In the lab, Ga2Te3 (F-43m) shows a band gap of 1.3 eV. orthorhombic Ga$_2$Te$_3$ (Imm2) was studied in r2SCAN, where its computed VBM–CBM gap equals 0.53 eV.

orthorhombic CsLaCdS$_3$ (Cmcm) was studied in PET-MAD-S 1.6+D3(BJ) (machine-learned potential), where its volume equals 30.5 Å^3/atom.